DFT results

formula  symmetry  case  functional  formation energy [eV]
HgRhF6  R-3  neutral Rh interstitial, 32-atom cell, from the pure elements  r2SCAN+rVV10  -1.18